[DFT-r2SCAN] B2AsP(001) surface (space group I-42d): surface energy σ = 2.02 J m-2
[DFT-r2SCAN] Cs2Co3FeTe4(100) surface (space group P1): surface energy σ = 0.31 J m-2
[DFT-r2SCAN] Mn3Ni24Ge4Sb(110) surface (space group Pm-3m): surface energy σ = 2.05 J m-2
[DFT-r2SCAN] CaNdCo2(0001) surface (space group R3m): surface energy σ = 0.43 J m-2
[DFT-r2SCAN] Ba4Mn2TiSnO11 (space group P42/mmc), (211) surface: surface energy σ = 0.96 J m-2
[DFT-r2SCAN] FeRu (space group P-6m2), (20-21) surface: surface energy σ = 2.66 J m-2
[DFT-r2SCAN] Rh2FeIn(111) surface (space group Fm-3m): surface energy σ = 2.00 J m-2
[DFT-r2SCAN] Co2TiIn(102) surface (space group P4/mmm): surface energy σ = 1.94 J m-2
[r²SCAN+rVV10] Th3Sb3As(32-51) surface (space group R3c): surface energy σ = 1.20 J m-2
[r²SCAN+rVV10] AcMgAgSb2 (space group P3m1), (0001) surface (remark: may be polar): surface energy σ = 0.69 J m-2
[DFT-r2SCAN] AlVN2 (space group P63/mmc), (10-10) surface: surface energy σ = 2.49 J m-2
[DFT-r2SCAN] Ti5NbNi4(111) surface (space group P4/m), no spin: surface energy σ = 2.20 J m-2